Computed values

Q: What does r2SCAN meta-GGA give for an O atom (bonded to 2 In and 2 Zn; 3.78 Å from the defect) at an O vacancy holding one H (charge +1; as H on metal; the missing O was bonded to 2 In and 1 Ga; nearest metals Ga at 1.8 Å, In at 2.3 Å, In at 2.4 Å, Ga at 3.3 Å and Zn at 3.4 Å) in low-density amorphous structure of InGaZnO4 at 4.75 grams per cubic centimetre (remark: such values missed their lab check; a learned potential made the glass)?
A: The quadrupole coupling C_Q of ¹⁷O is 4.34 MHz and the field-gradient asymmetry η is 0.33.

Q: What does transition-state theory on r²SCAN+rVV10 give for one NH3 molecule in densified form of amorphous SiO2 (remark: not checked against measurements; the glass is a bond-switching model; uncertain by an order of magnitude or more; a real film may be far more permeable; in some cells a lower path may be missing, or one of the path's saddles is unconfirmed, so the barrier may be too low)?
A: The log10 of the permeability in mol/(m s Pa) (dilute gas, 200 °C, median over 5 cells) is -27.7, the log10 of the permeability in mol/(m s Pa) (dilute gas, 400 °C, median over 5 cells) is -24.3 and the log10 of the permeability in mol/(m s Pa) (dilute gas, 900 °C, median over 5 cells) is -20.7.